Calculated properties

PBE0 run on monoclinic HfO2 (space group P21/c), S on O's site next to Si on Hf's site (remark: some electrons of S_O–Si_Hf(-2) may be the host's own; a level of S_O–Si_Hf may be missing) finished: ε(0/2-) − Ev = 5.75 eV